Calculated properties

Formula  System  Functional  Remark  Most stable defect charge state with the Fermi energy at the amorphous Al2O3 valence-band edge [e]  Stable defect charge for the Fermi level at the bottom of the conduction band of amorphous Al2O3 [e]
oxygen vacancy (V_O) close to the interface between amorphous Al2O3 and amorphous SiO2  distance to interface 2 = 5.4 Å, in a-Al2O3, Al coordination number 2  TASK  one site in one model; shallow levels aren't counted; a nearby site is lower; a lower state of another sort isn't counted; includes a wider rearrangement of the stack; a lower structure may be missing  2  0.00